Calculated properties

Fe3SSe3 (space group R-3m) by r²SCAN → volume 19.3 Å³ per atom
tetragonal Mo2N, +2.4% [110] uniaxial strain, lateral dimensions fixed by r²SCAN → mean distance to the nearest neighbour 2.094 Å, shortest distance from N to its first shell of neighbours 2.094 Å, longest distance from N to its first shell of neighbours 2.159 Å
α-Cr, (001) plane strained biaxially by +1%, remaining dimensions unchanged by TPSS → reflectance at 589 nm 65.06 %, refractive index at 589 nm 4.641, extinction coefficient at 589 nm 4.617, refractive index at 193 nm 1.239, extinction coefficient at 193 nm 1.822 [experiment: unstrained Cr (Im-3m): refractive index 3.19 (at 633 nm)]
Ba2MoO6W (space group Fm-3m), under an applied pressure of 10 GPa by PBEsol+DMFT → calculated band gap 0.00 eV